Computed values

Cs₂SbOF₅ (100) surface (I4mm, No. 107), 9.5-Å-thick slab
functional: HSE06
γ_surf: 0.11 J/m^2

BaCuBi (112̄0) surface (P6̄m2, No. 187), 9.3-Å-thick slab
functional: HSE06
ionization potential (IP): 3.42 eV